LAK on r²SCAN geometries gives an In atom (bonded to 5 O; 3.60 Å from the defect) at an O vacancy (charge 0; the missing O was bonded to 3 In; nearest metals In at 2.0 Å, In at 2.3 Å, In at 2.6 Å, Zn at 3.2 Å and Zn at 3.3 Å) in amorphous In-Zn mixed oxide with a molar In-to-Zn ratio of 1:1 (remark: such values missed their lab check, which had only other elements; a learned potential made the glass; it may ionize in a larger cell) a ¹¹⁵In quadrupolar coupling constant C_Q of -285 MHz. LAK on r²SCAN geometries predicts that an In atom (bonded to 6 O at 2.06 to 2.32 Å) in amorphous In-Ga-Zn oxide (In:Ga:Zn = 3:1:1) (defect-free, quenched sample 6) (remark: such values missed their lab check, which had only other elements; a learned potential made the glass) has a ¹¹⁵In quadrupolar coupling constant C_Q of -304 MHz. r2SCAN meta-GGA gives an In atom (bonded to 4 O; 2.97 Å from the defect) at an O vacancy (charge +2; the missing O was bonded to 2 In and 1 Ga; nearest metals Ga at 2.0 Å, In at 2.5 Å, In at 3.0 Å, In at 3.2 Å and Ga at 3.4 Å) in amorphous In-Ga mixed oxide with a molar In-to-Ga ratio of 3:1 (remark: such values missed their lab check, which had only other elements; a learned potential made the glass; includes a lasting rearrangement of the glass) a ¹¹⁵In quadrupolar coupling constant C_Q of -243 MHz and an EFG asymmetry parameter η of 0.48. HSE06 on r²SCAN geometries predicts that an In atom (bonded to 6 O; 3.71 Å from the defect) at an O vacancy (charge +2; the missing O was bonded to 1 In, 1 Ga and 2 Zn; nearest metals Zn at 2.2 Å, Ga at 2.3 Å, Zn at 2.4 Å, In at 2.6 Å and Zn at 3.4 Å) in amorphous In-Ga-Zn-O (In:Ga:Zn = 2:1:3) (remark: such values missed their lab check, which had only other elements; a learned potential made the glass) has a ¹¹⁵In quadrupolar coupling constant C_Q of -239 MHz. HSE06 on r²SCAN geometries gives an In atom (with a share of the trapped electrons; neighbours O at 2.04, 2.07, 2.09 and 2.12 Å; nearest metal In at 3.14 Å; 5.09 Å from the defect) at interstitial H (charge -1; as a hydroxyl; nearest metals In at 2.5 Å, In at 2.7 Å, In at 2.9 Å, In at 2.9 Å and In at 3.1 Å) in non-crystalline In2O3 (remark: such values missed their lab check, which had only other elements; a learned potential made the glass; the structure isn't a minimum in HSE06; it may ionize in a larger cell; metals trap two of the electrons, and in HSE06 such forms are almost never as stable as charge +1; the sign means little, as η is near 1) a ¹¹⁵In quadrupolar coupling constant C_Q of -148 MHz and an EFG asymmetry parameter η of 0.83. r2SCAN meta-GGA predicts that an In atom (bonded to 5 O; to 6 O without the defect; 3.51 Å from the defect) at an O vacancy holding one H (charge +1; as H on metal; the missing O was bonded to 3 In; nearest metals In at 1.9 Å, In at 2.1 Å, In at 2.3 Å, In at 3.1 Å and Ga at 3.3 Å) in amorphous In-Ga-Zn-O (In:Ga:Zn = 2:1:1) (remark: such values missed their lab check, which had only other elements; a learned potential made the glass; the sign means little, as η is near 1) has a ¹¹⁵In quadrupolar coupling constant C_Q of 151 MHz and an EFG asymmetry parameter η of 0.94. LAK on r²SCAN geometries predicts that an In atom (bonded to 5 O; 3.45 Å from the defect) at an O vacancy with one H 2.5 Å away (charge -1; as H on metal; the missing O was bonded to 1 In and 3 Zn; the metals nearest to the vacant site are Zn at 1.5 Å, Zn at 1.7 Å, In at 2.1 Å, Zn at 2.1 Å and Zn at 3.1 Å) in amorphous In-Zn mixed oxide with a molar In-to-Zn ratio of 1:3 (remark: such values missed their lab check, which had only other elements; a learned potential made the glass; it may ionize in a larger cell; metals trap two of the electrons, and in HSE06 such forms are almost never as stable as charge +1) has a ¹¹⁵In quadrupolar coupling constant C_Q of 195 MHz. r²SCAN with semicore states predicts that an In atom (bonded to 6 O at 2.15 to 2.20 Å) in amorphous In-Ga mixed oxide with a molar In-to-Ga ratio of 2:1 (quenched sample no. 6, free of defects) (remark: such values missed their lab check, which had only other elements; a learned potential made the glass; the sign means little, as η is near 1) has a ¹¹⁵In quadrupolar coupling constant C_Q of -74 MHz.